compound, symmetry, system, method, result
ordered Ba₀.₅Sr₀.₅AuAs₀.₅P₀.₅, C222₁, -, HSE06, DOS within ~0.4 eV of EF 0.121 states/eV per atom; formation energy referenced to the I-4m2 phases of BaSrAu₂P₂ and BaSrAu₂As₂ 2.722 meV atom⁻¹
N₅O₂Zr₅, C2/m, -, PBEsol, DOS within ~0.4 eV of EF 0.130 states/eV per atom
Al₅As₃GaN₃, P1, "neutral missing nitrogen atom (site 1 of 3), 24 atoms per supercell", PBEsol, DOS within ~0.4 eV of EF 0.224 states/eV per atom
B₃C₂NbZr₅, C2/m, -, r2SCAN+SOC, DOS within ~0.4 eV of EF 0.354 states/eV per atom
AsGaS₂Y₄, P2/m, "phosphorus-on-sulfur substitution (site 2 of 2), substituted fraction x = 1/8", HSE06, DOS within ~0.4 eV of EF 0.252 states/eV per atom
BrCoO₂Sr, Cmcm, "tellurium-on-bromine substitution, substituted fraction x = 1/6", r2SCAN, DOS within ~0.4 eV of EF 0.130 states/eV per atom; spin polarization P close to the Fermi level -44.25 %; cell spin magnetic moment 11 μB; maximum local spin moment 1.759 μB
SrCa2LaIr, P4/mmm, "Sc substituting for Sr, 25% Sc", r2SCAN, DOS within ~0.4 eV of EF 0.754 states/eV per atom
TiAgZnIn, P4mm, "Sn substituting for In, 1 in 8", PBEsol, DOS within ~0.4 eV of EF 0.563 states/eV per atom
TaS2, -, "N substituting for S in a sheet, 4.17% N", PBEsol, DOS within ~0.4 eV of EF 0.372 states/eV per atom
CaSn₄Sr₂Zn₃, P-4m2, "neutral zinc-on-tin antisite defect (site 2 of 3), 30 atoms per supercell", AM05, DOS within ~0.4 eV of EF 0.323 states/eV per atom
ordered Si₁.₅Ge₀.₅C, Pmn2₁, "neutral carbon self-interstitial, 24 atoms per supercell", optB86b-vdW, DOS within ~0.4 eV of EF 0.145 states/eV per atom
NbSn₂Te₈Zr, Pm, -, BEEF-vdW, DOS within ~0.4 eV of EF 0.494 states/eV per atom
Ca₂Pd₉Sb₄, P-3m1, -, optB88-vdW, DOS within ~0.4 eV of EF 0.493 states/eV per atom
Ag₂Li₂P₂Sr, R-3m, "tin-on-phosphorus substitution, substituted fraction x = 1/8", HSE06, DOS within ~0.4 eV of EF 0.101 states/eV per atom
Ir₃MgSb₄Sr₂, P-4m2, "neutral missing antimony atom (site 1 of 3), 30 atoms per supercell", rev-vdW-DF2, DOS within ~0.4 eV of EF 0.558 states/eV per atom
RhSi₃U₂, P6/mmm, -, HSE06, DOS within ~0.4 eV of EF 0.397 states/eV per atom; spin polarization P close to the Fermi level 18.12 %; maximum local spin moment 2.135 μB